DFT results

monoclinic C12H16K2MgN12O16 (#12); r2SCAN+rVV10; electrons per atom (filled shells, N 2p) 4.0; band centre from the valence band top (filled shells, N 2p) -4.84 eV; electrons per atom (filled shells, H 1s) 0.4; band centre from the valence band top (filled shells, H 1s) -7.10 eV